Simulation summary

| formula | symmetry | case | functional | remark | net spin moment [μB per atom] |
|---|---|---|---|---|---|
| Fe<sub>2</sub>Mn<sub>5</sub>Ni<sub>3</sub> | P4/mmm | (110) surface plane, 8.1 Å thick layer | PBEsol | doubtful | 1.64 |
| H<sub>6</sub>KMnNa | F-43m | - | vdW-DF-cx+SOC | - | 0.33 |